clean (100) surface of silicon with p(2×2) ordering of buckled dimers, surface Si atom (bonded to 3 Si, and to C of the adsorbate; 0.4 Å below the adsorbate-free surface's top heavy atom) beside intact adsorbed acetone, at a coverage of 0.85/nm² by r²SCAN+rVV10 => Si–Si bond length 2.34 Å, Si–C bond length to the adsorbate 1.99 Å
gaseous Ir(hfac)(CO)2, hfac: hexafluoroacetylacetonato by PBE0-D3(BJ) => interatomic distance between the central iridium atom and the oxygen atom of the ligand 2.032 Å, interatomic distance between the central iridium atom and the carbon atom of the ligand 1.835 Å, partial charge on the central Ir from IAO population analysis 0.53 e, net Bader charge on the Ir center 0.84 e
missing O atom near the interface of amorphous Al₂O₃ with amorphous In₃GaZn₂O₈, 0.1 Å from interface 1 in a-In₃GaZn₂O₈, coordinated by 1 Al, 1 Ga and 1 In by HSE06 (remark: one site in one model; one charge is only metastable; the glass itself may hold the carrier; this method missed its lab check) => +1/0 CTL referenced to the VBM of amorphous In₃GaZn₂O₈ 2.45 eV, separation between the amorphous In₃GaZn₂O₈ conduction-band edge and the +1/0 trap level, EC − Et -0.19 eV, +1/0 CTL referenced to the VBM of amorphous Al₂O₃ 2.28 eV, separation between the amorphous Al₂O₃ conduction-band edge and the +1/0 trap level, EC − Et 3.16 eV
the gas-phase dissociative ionization e⁻ + FeCl2(CO)3 → FeCl2(CO)2⁺ + CO + 2 e⁻ by B2GP-PLYP-D3(BJ)//ωB97X-D3(BJ) (remark: not checked against measurements; a ground state's spin is unsure) => thermochemical threshold at 0 K 9.20 eV
MeOH adsorbed on diamond(100)-(2×1), with one H on each dimer atom, non-dissociative adsorption, θ = 0.99 nm⁻² by RPBE-D3//r²SCAN+rVV10 (remark: not checked against measurements) => binding energy to the surface (negative if bound) -0.21 eV
gas-phase dissociative ionization e⁻ + BMeCl → BCl⁺ + CH3 + 2 e⁻ by ωB97M-V//ωB97X-D3(BJ) (remark: not checked against measurements) => thermochemical threshold at 0 K 12.64 eV
β-Si3N4(0001) with 6.0 NH2 and 6.0 NH per nm², reaction N-H* + SiH2(NEt2)2 → N-SiH(NEt2)2* + H2 (first ligand exchange), 1.50 nm² cell by transition-state theory on r²SCAN+rVV10 (remark: this method missed its lab check on barriers) => log10 of the rate constant (s⁻¹) for reaction from the adsorbed state at 100 °C -5.5, log10 of the rate constant (s⁻¹) for reaction from the adsorbed state at 200 °C -1.8, log10 of the rate constant (s⁻¹) for reaction from the adsorbed state at 300 °C 0.6, log10 of the rate constant (s⁻¹) for reaction from the adsorbed state at 400 °C 2.3
the gas-phase dissociative ionization e⁻ + Ge(OH)(dmamp) → Ge(OH) + dmamp⁺ (rearranged) + 2 e⁻, dmamp: 1-dimethylamino-2-methyl-2-propoxo by B2GP-PLYP-D3(BJ)//ωB97X-D3(BJ) (remark: not checked against measurements) => thermochemical threshold at 0 K 9.23 eV
unsupported (100) nanosheet comprising 6 cationic layers of orthorhombic Pca21-Hf₀.₅Zr₀.₅O₂, polar axis c, Hf and Zr in alternate planes, 1×2 cell, bare, doped with 1 La for Hf and 1 interstitial H per 51 Å² cell, dopants in the outermost cation layer at the face with the lower vacuum level before doping by one-shot HSE06 on r²SCAN+rVV10 orbitals and geometries (remark: not checked against measurements; the doped film is only metastable) => ΔE_sol (host + hexagonal La₂O₃ + H₂O → doped host + monoclinic HfO₂) -1.864 eV per La
amorphous In-Ga-Zn oxide (In:Ga:Zn = 2:1:2), In atom (bonded to 5 O; 3.88 Å from the defect) at an O vacancy (charge 0; the missing O was bonded to 1 In, 1 Ga and 2 Zn; nearest metals Zn at 1.6 Å, Ga at 1.8 Å, Zn at 1.8 Å, In at 2.9 Å and Zn at 3.4 Å) by r2SCAN (remark: not checked against measurements; a learned potential made the glass; with the core hole its sign may differ) => initial-state ΔBE(In 1s) vs. the In mean in the defect-free film 0.00 eV, initial-state contribution to the In 1s binding energy shift, referenced to the same atom with no defect present -0.20 eV
bare C54-TiSi₂(001) slab, MoCl5 adsorbed on a full inhibitor layer of butanal (bound by butanal → C4H7O* + H*; 3.8 per nm²), less one molecule per cell,, A = 1.57 nm² per cell by transition-state theory on rev-vdW-DF2//r²SCAN+rVV10 (remark: not checked against measurements; a better pose may have been missed; the slab has a lower form; with estimated vibrations) => Arrhenius activation energy for molecular desorption (400 °C) 1.58 eV, log10 of the rate constant for non-dissociative desorption in s⁻¹ at 250 °C 4.1, log10 of the rate constant for non-dissociative desorption in s⁻¹ at 400 °C 7.5, log10 of the rate constant for non-dissociative desorption in s⁻¹ at 550 °C 9.7
bimolecular gas-phase O-transfer step from Co(CO)₂(NO) + N₂O to CoO(CO)₂(NO) + N₂ by PBE0-D3(BJ)//ωB97X-D3(BJ) (remark: the same calculation in ωB97M-V missed its lab check on activation energies; spin-contaminated; a lower saddle may exist; one step's saddle wasn't found in DFT) => enthalpy of the transition state at 298 K relative to the separated reactants for step 1 of 2 on the triplet pathway 117.8 kJ mol⁻¹
TaCl₅ on Ru(0001) with every fcc hollow filled by H, non-dissociative adsorption, θ = 0.99 nm⁻² by r²SCAN+rVV10 (remark: not checked against measurements) => binding energy to the surface (negative if bound) -0.59 eV
elementary step CCN* + * → C2* + N* on Ir(211) by r²SCAN+rVV10//rev-vdW-DF2 (remark: the same calculation in rev-vdW-DF2 missed its lab check) => forward activation barrier from the adsorbed reactant 1.52 eV
gaseous ZrF4(NH3), name: amminetetrafluorozirconium by ωB97M-V//ωB97X-D3(BJ) (remark: not checked against measurements) => vertical ionization energy 12.95 eV, IP_ad (cation is a complex of weakly interacting fragments) 10.43 eV
Langmuir–Hinshelwood step SiCl(a) + H(a) → HCl(a) + Si(a) on the Si-terminated (011) face of PtSi (cell edges ordered b < a < c) by rev-vdW-DF2 (remark: this method missed its lab check) => transition-state energy relative to the separately adsorbed reactants 1.84 eV